Calculated properties

ωB97M-V//ωB97X-D3(BJ) run on SiCl(PH₃)⁺ formation from gas-phase SiCl₂(PH₃) (e⁻ + SiCl₂(PH₃) → SiCl(PH₃)⁺ + Cl + 2e⁻) (remark: not checked against measurements) finished: thermochemical threshold energy at 0 K = 10.70 eV
PBE0-D3(BJ)//ωB97X-D3(BJ) run on the gas-phase dissociative ionization e⁻ + hmds → (CH3)3SiN + SiMe3⁺ + 2 e⁻, parent molecule: bis(trimethylsilyl)aminyl radical (remark: not checked against measurements) finished: thermochemical threshold energy at 0 K = 10.50 eV
ωB97M-V//ωB97X-D3(BJ) run on dissociative electron attachment to gas-phase MoO₂Cl₂(AsH₃) yielding Cl⁻ and MoO₂Cl(AsH₃) (remark: not checked against measurements) finished: thermochemical threshold energy at 0 K = -0.33 eV
B2GP-PLYP-D3(BJ)//ωB97X-D3(BJ) run on the gas-phase dissociative ionization e⁻ + MoBr2 → MoBr⁺ + Br + 2 e⁻ (remark: not checked against measurements) finished: thermochemical threshold energy at 0 K = 11.34 eV
PBE0-D3(BJ)//ωB97X-D3(BJ) run on the gas-phase ion-pair formation e⁻ + MoO2Cl2(AsH3) → MoO2Cl(AsH3)⁺ + Cl⁻ + e⁻ (remark: not checked against measurements) finished: thermochemical threshold energy at 0 K = 7.41 eV
r2SCAN-D4//ωB97X-D3(BJ) run on the gas-phase dissociative electron attachment e⁻ + CF3CH2CH3 → CH3CHCF3 + H⁻, parent molecule: 1,1,1-trifluoropropane (remark: not checked against measurements) finished: thermochemical threshold energy at 0 K = 3.35 eV
CCSD(T)//ωB97X-D3(BJ) run on the gas-phase dissociative ionization e⁻ + In(allyl)2 → In(allyl) + allyl⁺ + 2 e⁻ (remark: not checked against measurements; a structure keeps a stray imaginary mode) finished: thermochemical threshold energy at 0 K = 8.40 eV
r2SCAN-D4//ωB97X-D3(BJ) run on the gas-phase dissociative electron attachment e⁻ + TaF2(NH2) → TaF(NH2) + F⁻ (remark: not checked against measurements; a ground state's spin is unsure) finished: thermochemical threshold energy at 0 K = 3.22 eV